{"formula": "Sn3Ge2Si", "sg": "No. 119", "case": "(100) facet, hydrogen-terminated film, 6.5 Å thick", "xc": "HSE06", "theoretical electronic band gap [eV]": 1.74}
{"formula": "InAl3As2Sb2", "sg": "No. 160", "case": "(11-20) facet, 8.5 Å slab", "xc": "r2SCAN", "surface energy σ [J/m2]": 0.61}
{"formula": "Sr2Pt4Ga3Sb", "sg": "No. 115", "case": "neutral antimony antisite on the gallium site (SbGa) (5-fold site), 30-atom host supercell", "xc": "r2SCAN", "mean outward NN displacement Δr around the defect [angstrom]": 0.156, "largest displacement of a host atom [angstrom]": 0.224}
{"formula": "CoPtF6", "sg": "No. 148", "xc": "HISS", "net magnetic moment μ [μB/atom]": 0.38}
{"formula": "Ta4CoP", "sg": "No. 124", "case": "substitutional carbon on the phosphorus site (CP), 1 of 4 replaced", "xc": "BEEF-vdW", "DOS near EF (about ±0.4 eV) [states/eV per atom]": 0.795}
{"formula": "Ca2La2Ag8Si7Ge", "sg": "Imma", "case": "far pair", "xc": "PBEsol", "DOS near EF (about ±0.4 eV) [states/eV per atom]": 0.278, "defect–defect interaction energy (negative if attractive) [eV]": -0.001}
{"formula": "Sr2CaPd4Sb3", "sg": "No. 115", "case": "neutral vacant palladium site (VPd) (site 3 of 3), 30-atom supercell, elemental reference states", "xc": "HSE06", "remark": "doubtful: it includes the strain energy of another functional's geometry", "formation enthalpy [eV]": 1.19}
{"formula": "La2AuZnSi2", "sg": "No. 187", "case": "(11-20) facet, 8.5 Å slab", "xc": "HSE06", "remark": "doubtful: it includes the strain energy of another functional's geometry", "surface energy σ [J/m2]": 1.27}
{"formula": "In5Al2As7", "sg": "No. 119", "case": "substitutional cadmium on the indium site (CdIn) (site 3 of 3), 1 of 10 replaced", "xc": "HSE06", "theoretical max. energy gap near EF [eV]": 0.804, "theoretical E_gap (HOMO-LUMO) [eV]": 0.000}
{"formula": "Ti2VMo5N4", "sg": "No. 25", "case": "neutral nitrogen self-interstitial (N_i), 24-atom host supercell", "xc": "PBEsol", "DOS near EF (about ±0.4 eV) [states/eV per atom]": 0.529}
{"formula": "LiScZrCoCu2Al3", "sg": "No. 6", "xc": "r2SCAN", "density [g/cc]": 4.816, "mean nearest-neighbor separation [angstrom]": 2.526, "unit-cell parameter a [angstrom]": 6.336, "lattice parameter b [angstrom]": 3.903, "unit cell dimension c [angstrom]": 6.414, "lattice angle β of the conventional cell [°]": 116.9}
{"formula": "TiNi2Si6", "sg": "No. 164", "xc": "PBEsol", "C33 [GPa]": 277.9, "C44 [GPa]": 87.11, "Hill-averaged Poisson ratio": 0.292, "longitudinal acoustic velocity (polycrystalline average) [km s⁻¹]": 7.398, "transverse sound velocity vt of the polycrystalline aggregate [km s⁻¹]": 4.008, "elastic Debye temperature θD [K]": 552.8}
{"formula": "TaNb3Co6Cu2", "sg": "No. 8", "xc": "PBEsol", "DOS near EF (about ±0.4 eV) [states/eV per atom]": 1.284}
{"formula": "Zn3In", "sg": "No. 63", "case": "(001) facet, 8.4 Å slab", "xc": "HSE06", "E_vac − EF [eV]": 4.33}
{"formula": "In3GaSe3S", "sg": "No. 6", "xc": "SevenNet-l3i5+D3(BJ) (machine-learned potential)", "remark": "without LO-TO splitting", "highest optical phonon frequency at Γ [cm-1]": 290}
{"formula": "WNiIrCo", "sg": "No. 40", "xc": "PBEsol", "volume [Å3/atom]": 12.5}
{"formula": "In3GaSe4", "sg": "R3m", "case": "neutral Se vacancy (site 3 of 4), 32-atom cell, from the pure elements", "xc": "PBEsol+D3", "remark": "doubtful: it includes the strain energy of another functional's geometry", "formation enthalpy [eV]": 2.82}
{"formula": "Ru4IrNiAl6", "sg": "No. 99", "xc": "HSE06", "DOS near EF (about ±0.4 eV) [states/eV per atom]": 0.381}
{"formula": "Ir3Co", "sg": "Pmmm", "case": "neutral Co-on-Ir antisite (next to 2 Co and 10 Ir), 32-atom cell, Ir-rich", "xc": "r2SCAN", "formation enthalpy [eV]": 0.10}
{"formula": "FeCoB2", "sg": "Pmc21", "xc": "PBEsol", "volume [Å3/atom]": 7.6}
{"formula": "BaMn2As2O", "sg": "No. 123", "case": "neutral vacant manganese site (VMn), 24-atom host supercell", "xc": "HSE03", "net μ_spin per cell [Bohr magnetons]": 4.791, "largest local spin magnetic moment μ_spin [Bohr magnetons]": 3.815}
{"formula": "Mg5ZnGeO8", "sg": "No. 71", "xc": "PBEsol", "density [g/cc]": 4.313, "mean nearest-neighbor separation [angstrom]": 2.013, "unit-cell parameter a [angstrom]": 5.951, "lattice parameter b [angstrom]": 5.957, "unit cell dimension c [angstrom]": 8.418, "mean separation ⟨d⟩ between magnesium and its 6 closest neighbors [angstrom]": 2.107}
{"formula": "CaW2B6", "sg": "No. 71", "case": "neutral vacant boron site (VB) (3-fold site), 27-atom host supercell", "xc": "HSE06", "DOS near EF (about ±0.4 eV) [states/eV per atom]": 0.251}
{"formula": "CoCuAl6", "sg": "Pmmm", "xc": "r2SCAN", "DOS near EF (about ±0.4 eV) [states/eV per atom]": 0.425}
{"formula": "LiBaOH", "sg": "No. 129", "case": "neutral vacant hydrogen site (VH), 32-atom supercell, elemental reference states", "xc": "HSE06", "remark": "doubtful: it includes the strain energy of another functional's geometry", "formation enthalpy [eV]": 1.27}
{"formula": "Hf2Ni2AlSb", "sg": "No. 122", "xc": "r2SCAN", "remark": "doubtful", "reciprocal of the direction-averaged inverse hole effective mass [mₑ]": 0.874}
{"formula": "Zn3N2", "sg": "Ia-3", "case": "Fe substituting for Zn, 1 in 24", "xc": "r2SCAN+rVV10", "net μ_spin per cell [Bohr magnetons]": 4.074, "largest local spin magnetic moment μ_spin [Bohr magnetons]": 3.220}
{"formula": "stannite copper zinc tin sulphide", "case": "substitutional selenium on the tin site (SeSn), 1 of 4 replaced", "xc": "N12-SX", "theoretical max. energy gap near EF [eV]": 0.871, "theoretical E_gap (HOMO-LUMO) [eV]": 0.871}
{"formula": "Ga8PAs6Sb", "sg": "No. 6", "case": "substitutional selenium on the arsenic site (SeAs) (site 6 of 6), 1 of 12 replaced", "xc": "HSE06", "remark": "doubtful", "theoretical max. energy gap near EF [eV]": 0.533}
{"formula": "Pt4Ag", "sg": "No. 87", "xc": "LDA", "DOS near EF (about ±0.2 eV) [states/eV per atom]": 1.259}
{"formula": "Ti3IrO", "sg": "No. 63", "case": "(110) facet, 8.6 Å slab", "xc": "r2SCAN+rVV10", "DOS near EF (about ±0.4 eV) [states/eV per atom]": 0.733}
{"formula": "MgZrPdAg", "sg": "F-43m", "xc": "PBEsol", "remark": "without LO-TO splitting", "highest optical phonon frequency at Γ [cm-1]": 251}